Task: estimate the r2SCAN meta-GGA result for the Mn_Ti substitutional defect at the (101) twin boundary in C54-type TiSi2 (substituting on the most compressed Ti site, one solute atom per 0.80 nm², with a the shortest axis and c the longest) (remark: not checked against measurements).
Answer: segregation energy from a substitutional site in bulk TiSi2 (negative if bound) -0.06 eV